First-principles data

We ran PBEsol on HSE06 geometries on the H–N complex (H_{i}–N_{O}) in polar orthorhombic HfO2 (Pca21, #29) (charge -1, spin 1/2, on the O site with 3 Hf at a mean 2.10 Å, about C1 symmetry, nucleus: Hf with 6 O at 2.03 to 2.25 Å and 1 N at 2.17 Å, 3.53 Å from the atom with the most spin) (remark: hardly checked against measurements for such a metal; this charge is never the stable one; the electron may be partly the host's own; the orbital term is left out, and may be large; the isotropic part lacks core polarization) and found that its isotropic ¹⁷⁷Hf hyperfine coupling a is 16.4 MHz and its axial ¹⁷⁷Hf hyperfine coupling b (A∥ = a + 2b) is 0.44 MHz.